DFT results

the RPA on formation and cohesion (on r2SCAN's orbitals) gives As2Te5 (Fdd2) a RPA cohesive energy of 2.30 eV/atom and a RPA-calculated E_form of 0.09 eV/atom.
r²SCAN gives cubic BaNbO3 a bulk modulus B of 185 GPa.
AFQMC on cohesion (against r2SCAN+rVV10) predicts that CaCuFS (P4/nmm) has a ΔE_coh (AFQMC − DFT) of -0.33 eV/atom.
r²SCAN gives silver chromium disulfide (R3m) a mass density of 5.07 g/cc, an energy above the convex hull of competing phases of 13 meV per atom and a cohesive energy Ec of 3.80 eV/atom.